DFT results

1. trigonal SrLa3Al8 (P3m1, trigonal), Zn substituting for Al (site 1 of 4), 1 out of 24: SCAN+rVV10 (remark: doubtful: it includes the strain energy of another functional's geometry) substitution energy E_sub 0.2 eV
2. rhombohedral Pu2Zn3Ga (R-3m, rhombohedral): DFT (PBEsol) density 11.70 g/cc, mean nearest-neighbour (NN) spacing 2.790 Å, lattice parameter a 5.258 Å, cell parameter along the c axis 13.40 Å, average distance d_avg from Zn to the 6 nearest atoms 2.653 Å, average distance d_avg from Ga to the 6 nearest atoms 2.701 Å
3. cubic zinc monosulfide, B substituting for Zn, 1 out of 27: MACE-MPA-0 (machine-learned potential) substitution energy E_sub 2.3 eV
4. triclinic Ti8FeCo3In4 (P1, triclinic): vdW-DF-C09 density of states N(E) averaged over approximately EF ± 0.4 eV 0.880 states/eV per atom
5. trigonal Sc2GaF9 (P-3m1, trigonal): GW (G₀W₀@HSE06) calculated band gap 11.7 eV
6. orthorhombic Hf2NiC(110) surface (Cmcm, orthorhombic), d_slab = 13.1 Å: HSE06 hybrid DFT (remark: doubtful: it includes the strain energy of another functional's geometry) surface energy per unit area 2.7 J m-2
7. orthorhombic ordered PbS0.75Se0.25(010) surface (Pmmn, orthorhombic), d_slab = 9.0 Å: HSE06 hybrid DFT valence band maximum below the vacuum level 4.8 eV
8. BeTl2SiTe4, (100) film, about 8 Å thick (on the ordered crystal's own axes), with Se for the outermost Te: BEEF-vdW electron affinity 5.1 eV
9. monoclinic TaNi5(100) surface (C2/m, monoclinic), d_slab = 15.2 Å: HSE06 hybrid DFT work function Φ 4.5 eV
10. tetragonal Ni8In2Bi (P4/mmm, tetragonal), Co substituting for Ni (site 2 of 3), 1 out of 32: r2SCAN meta-GGA density of states N(E) averaged over approximately EF ± 0.4 eV 0.746 states/eV per atom, spin polarisation of the electronic states near the Fermi level -24.58 %, total spin magnetic moment of the cell 5.039 μB
11. Mg2Si (Fm-3m), (111) surface, 11.0 Å film: r2SCAN meta-GGA mean nearest-neighbour (NN) spacing 2.704 Å, film thickness (nucleus to nucleus) 8.753 Å, shortest interatomic contact 2.668 Å
12. monoclinic Ga3SiCP3 (Pm, monoclinic): RPA@r2SCAN E_form -0.2 eV/atom
13. orthorhombic Ba2CdBi2 (Cmc2_1, orthorhombic): DFT (PBEsol) B0 29 GPa
14. trigonal Y2ZnGa3(11-20) surface (P3m1, trigonal), d_slab = 8.7 Å: BEEF-vdW (remark: doubtful: it includes the strain energy of another functional's geometry) surface energy per unit area 1.1 J m-2
15. trigonal TiP2O6F2 (P-3m1, trigonal): HSE06+D3 electron band mass 1.38 m_e
16. tetragonal SrAuZn3 (I4mm, tetragonal): r2SCAN meta-GGA cell volume per atom 21 Å3/atom